Compound	System	Method	Remark	Cation sublattice layer spacing L1–L2 (L1 at the face with the higher vacuum level E_vac) [Å]	Cation sublattice layer spacing L2–L3 (L1 at the face with the higher vacuum level E_vac) [Å]	Cation sublattice layer spacing L3–L4 (L1 at the face with the higher vacuum level E_vac) [Å]	Cation sublattice layer spacing L4–L5 (L1 at the face with the higher vacuum level E_vac) [Å]
a free-standing (101) film of 5 cation layers cut from tetragonal (P42/nmc) Hf0.5Zr0.5O2	indexed on a 3.6 × 3.6 × 5.2 Å cell, Hf and Zr in alternate planes, with 1 H2O taken up on each face per 45 Å² cell	r2SCAN+rVV10	not checked against measurements; sensitive to the arrangement of H	2.927	2.947	2.944	2.933